Simulation summary

LDA (VWN) run on NiSi2 [Fm-3m], (111) surface, 6.2 Å film finished: density of states N(E) averaged over approximately EF ± 0.2 eV = 0.429 states/eV per atom
GGA-PBEsol run on ordered Hf0.5Ti0.5 [Cm, No. 8], (010) surface, 7.6 Å thick finished: density of states N(E) averaged over approximately EF ± 0.2 eV = 1.118 states/eV per atom
GGA-PBE run on RhPt [R-3m, No. 166], (11-20) surface, 9.5 Å thick finished: density of states N(E) averaged over approximately EF ± 0.2 eV = 1.773 states/eV per atom
LDA run on Pt2Mo-type VNi2 [Immm, No. 71], (100) surface, 3.8 Å thick finished: density of states N(E) averaged over approximately EF ± 0.2 eV = 1.573 states/eV per atom
GGA-PBE run on Mn3Sn [P63/mmc, No. 194] (remark: doubtful) finished: density of states N(E) averaged over approximately EF ± 0.2 eV = 0.838 states/eV per atom, spin polarization ratio near the Fermi energy = 4.69 %
GGA-PBEsol run on Ti3S4 [P63/m, No. 176], (0001) surface, 6.7 Å thick finished: density of states N(E) averaged over approximately EF ± 0.2 eV = 0.801 states/eV per atom
PW91 run on CuAs2 [Pnnm, No. 58], (100) surface, 11.9 Å thick finished: density of states N(E) averaged over approximately EF ± 0.2 eV = 0.362 states/eV per atom
r²SCAN+SOC run on HfSe, (11-20) film, about 9 Å thick, with Te for the outermost Se finished: density of states N(E) averaged over approximately EF ± 0.2 eV = 0.497 states/eV per atom